| crystal | symmetry | theory | remark | formation energy [eV per atom] |
|---|---|---|---|---|
| orthorhombic Ca1 O3 Zn2 | Immm | DFT-r2SCAN | - | -2.05 |
| monoclinic Al1 La1 Ni1 | C2/m | AM05 | doubtful: it includes the strain energy of another functional's geometry | -0.48 |
| Al4SSe5 | C2/m | r2SCAN-L | doubtful: it includes the strain energy of another functional's geometry | -0.83 |
| tetragonal Cr2 Ge1 Ni1 | P4/mmm | BEEF-vdW | doubtful: it includes the strain energy of another functional's geometry | 0.03 |
| hexagonal Al1 Cu1 Mg3 Pt1 Y3 | P-6 | WC | doubtful: it includes the strain energy of another functional's geometry | -0.50 |
| Hf4C3O | R-3m | RPA@r2SCAN | - | -1.47 |
| hexagonal Ga2 Ru1 Zr6 | P-62m | DFT-PBEsol | - | -0.46 |
| tetragonal Ag1 In2 Sb1 | P4/mmm | DFT-PBEsol | - | 0.10 |